{"formula": "hexagonal Sr3Sb2O3", "sg": "P6_3, hexagonal", "xc": "r²SCAN with spin-orbit coupling", "valley splitting of the valence edge in r2SCAN [meV]": 180}
{"formula": "orthorhombic Be4GaAsTe4", "sg": "Imm2, orthorhombic", "xc": "r²SCAN with spin-orbit coupling", "valley splitting of the valence edge in r2SCAN [meV]": 0.000}
{"formula": "rhombohedral perovskite BiAlO3", "xc": "r²SCAN with spin-orbit coupling", "valley splitting of the valence edge in r2SCAN [meV]": 24}
{"formula": "cubic calcium osmium hydride Ca2OsH6", "sg": "Fm-3m, cubic", "xc": "r²SCAN with spin-orbit coupling", "valley splitting of the valence edge in r2SCAN [meV]": 0.000}